Calculated properties

1. rhombohedral CdZn<sub>3</sub>S<sub>2</sub>Te<sub>2</sub> [R3m, No. 160]: DFT (PBEsol) Hill-averaged shear modulus G<sub>H</sub> 21.69 GPa, E<sub>Hill</sub> 57.53 GPa, elastic constant C<sub>11</sub> 84.92 GPa, elastic constant C<sub>12</sub> 37.55 GPa, elastic constant C<sub>13</sub> 35.98 GPa, elastic constant C<sub>33</sub> 111.2 GPa
2. monoclinic Ba<sub>2</sub>N<sub>2</sub>Br [C2/c, No. 15]: N12 density of states N(E) averaged over approximately E<sub>F</sub> ± 0.2 eV 0.486 states/eV per atom